Within ωB97M-V/SMD//B3LYP-D4, the transition state in the aqueous cleavage of the Ge-H bond of GeH2(SiH3)-H (a cluster model of SiGe) by F⁻ (3 further explicit waters, etchant at 1 mol/L, direct path with no adduct; at this point: Ge-F forms, Ge-O forms, Ge-H breaks and H transfer) is found to have a Wiberg bond index (WBI) for the Ge-H bond to the departing group of 0.20, an IAO net charge q(Ge) of the central atom of 0.62 e and a leaving-hydrogen IAO charge of -0.24 e.